Simulation summary

FeCoNi3 in Cmcm, (001) surface, 6.9 Å film; HSE06 (remark: doubtful: the cells may be in different spin or electronic states, so their differences needn't come from the stated change); density of states within about 0.2 eV of the Fermi level: 0.207 states/eV per atom; spin polarisation near the Fermi level: -8.07 %; largest spin moment on one atom: 3.391 μB
Au1 Cu2 Pd2 in C2/m; PBEsol; energy of formation: -0.1 eV/atom
Ti3Cu3O in Fd-3m, Ga substituting for Cu (6-fold site), 1 in 12; SG4; density of states within about 0.4 eV of the Fermi level: 0.905 states/eV per atom
RbMgCl3 in Pm-3m, neutral Mg interstitial, 40-atom cell; HSE06; computed widest gap near the Fermi level: 4.309 eV; computed gap between filled and empty levels: 1.097 eV
Ag5 Zr3 in P4/mmm; r2SCAN; lattice constant a: 3.361 Å; lattice constant c: 13.79 Å; density: 8.664 g/cm³; mean distance to the nearest neighbour: 2.905 Å; shortest distance between two atoms: 2.834 Å
VFe4Au in F-43m; r2SCAN (remark: doubtful); density of states within about 0.4 eV of the Fermi level: 0.576 states/eV per atom; spin polarisation near the Fermi level: -49.05 %; largest spin moment on one atom: 2.683 μB
Al1 In2 N3 in P3m1, neutral aluminum monovacancy (site 1 of 2), 36-atom simulation cell, with respect to the elemental phases; PBEsol (remark: doubtful); defect formation energy: 8.0 eV
Ga1 Pd2 Sc2 in Immm; r²SCAN+SOC (remark: doubtful: it includes the strain energy of another functional's geometry); energy of formation: -0.9 eV/atom
Al3 As2 Ga1 N2 in P3m1, neutral arsenic antisite on the gallium site, 32-atom simulation cell, with respect to the elemental phases; PBEsol; defect formation energy: 2.2 eV
Al1 F6 K2, slab cut parallel to the (10-10) plane, ≈10-Å-thick layer with the outermost K substituted by Na, indices in the ordered crystal's lattice basis; WC; density of states within about 0.2 eV of the Fermi level: 1.483 states/eV per atom
Br6 Cs2 Hg1 Pt1(1 0 0) slab in I4/mmm, slab thickness = 11.7 Å; HSE06; ionization energy: 6.5 eV
Sb1 Sc2 Se1(0 0 1) slab in Pmmn, slab thickness = 6.9 Å; v2-sregTM; density of states within about 0.2 eV of the Fermi level: 0.547 states/eV per atom
Mo1 N3 Y1(0 0 1) slab in C2/c, slab thickness = 8.6 Å; N12; electron affinity: 4.0 eV
In4 Ni3(0 0 1) slab in C2/m, slab thickness = 4.9 Å; r2SCAN; work function: 4.2 eV
Ba1 O1 S1 Zn1(1 1 0) slab in Pca2_1, slab thickness = 10.2 Å; GAM; electron affinity: 2.1 eV
C11b Ti2Pd, iridium replacing titanium, 1 of 18 replaced; HISS; density of states within about 0.4 eV of the Fermi level: 0.508 states/eV per atom
Ag3 Cu3 Sb2 Sn2 in Pm; PET-OMat-S (machine-learned potential) (remark: doubtful: the cell and its end members may not have kept one structure); energy of mixing from Ag3SnSb and Cu3SnSb in the P21/m structure: 21.04 meV/atom
Ba1 Pt1 Zn1 in P6_3/mmc; PBEsol; energy of formation: -0.6 eV/atom
Cr2 N5 W3 in P-6m2, neutral chromium monovacancy, 40-atom simulation cell, with respect to the elemental phases; HSE06 (remark: doubtful: it includes the strain energy of another functional's geometry); defect formation energy: -8.1 eV
Co1 Ga1 Mo1 in I4mm, neutral gallium monovacancy, 27 atoms/cell; HSE06; density of states within about 0.4 eV of the Fermi level: 0.369 states/eV per atom; spin polarisation near the Fermi level: -32.18 %; largest spin moment on one atom: 1.811 μB
As1 In1 S3, ultrathin sheet; r2SCAN; ionization energy: 6.0 eV
Ge1 Te2 Y3(0 1 0) slab in C2/m, slab thickness = 6.3 Å; HSE06; work function: 3.4 eV
wollastonite-type CaGeO3, cadmium replacing germanium (site 2 of 3), 1 of 6 replaced; r2SCAN; substitution energy: 6.6 eV
Ag2 Ga3 Rh1 Y3 in P-62m; r2SCAN; volume: 20 Å³/atom
Cu1 Mo1 Ti1 in P4/nmm; LDA; density of states within about 0.2 eV of the Fermi level: 0.529 states/eV per atom
Co1 Pt14 V1 in P4/mmm, neutral cobalt antisite on the platinum site (site 3 of 5), 32-atom simulation cell, with respect to the elemental phases; PBEsol; defect formation energy: 0.2 eV
Se2 Ta1 Te2 Zr1 in P-3m1; rVV10; elastic constant C33: 49.38 GPa; elastic constant C44: 14.93 GPa; Poisson's ratio (Hill average): 0.230
Ni2 Sc1 Zn1 in P4/mmm; LDA (remark: doubtful: it includes the strain energy of another functional's geometry); energy of formation: -0.4 eV/atom
ordered CrS1.5Se0.5 in P3m1, neutral selenium antisite on the chromium site (next to 3 S and 3 Se), 24 atoms/cell; r²SCAN+rVV10 (remark: doubtful: the moment doesn't fit the electron count, so bands are partly filled on this k-mesh); net spin moment of the cell: 5.06 μB; largest spin moment on one atom: 2.361 μB
Ag2 Au6 Sn1 in Imm2; PBEsol; bulk modulus: 142 GPa
Sc4CoCu3 in P4/mmm, (110) surface, 4.5 Å film; PBEsol; density of states within about 0.2 eV of the Fermi level: 0.927 states/eV per atom; largest spin moment on one atom: 0.000 μB
orthorhombic YPdAl(0 0 1) slab, slab thickness = 7.7 Å; HSE06; computed band gap: 0.0 eV